compound; case; theory; remark; result
a rearranged form of bare β-Ga2O3(010), after replacing 7.3 O per nm² by 2 F each; 1.37 nm² cell; HSE06//r²SCAN+rVV10; a rebuilt layer, which a real surface needn't reach; "HOMO level of the slab's upper half relative to vacuum -9.80 eV; E_CBM − E_vac for the slab's top half -4.07 eV"
nitrogen incorporated in place of oxygen in the amorphous InGaZnO4 network; oxygen position formerly bound to gallium (1.82 Å), zinc (2.01 Å) and indium (2.11 Å); HSE06; "a learned potential made the glass; not checked against measurements, and a related check on crystals missed; a single hole may be bound too weakly; one site in one model"; "(+1/0) CTL below the CBM 0.66 eV; (0/-1) CTL below the CBM 1.25 eV; (+1/0) CTL above the VBM 1.69 eV; (0/-1) CTL above the VBM 1.10 eV"
third transition state in the aqueous cleavage of the Si-N bond of Si(NHSiH3)2F-NHSiH3 (a cluster model of silicon nitride) by F⁻ with NH4⁺; "3 further explicit waters, etchant at 1 mol/L, its parts already together, associative path; at this point: Si-N breaks"; B3LYP-D4/C-PCM; -; "Si–N(leaving group) distance 2.608 Å; absolute value of the imaginary frequency 93 1/cm"
vacancy of As beside a vacancy of As in free-standing monolayer arsenene (buckled honeycomb); -; dielectric-dependent range-separated hybrid r²SCAN; "a lower state was found; a charge is only barely stable; such values missed their lab check"; "(+1/0) CTL above the VBM 0.00 eV; (+1/0) CTL below the CBM 3.08 eV; vacuum-aligned ε(+1/0) -6.29 eV"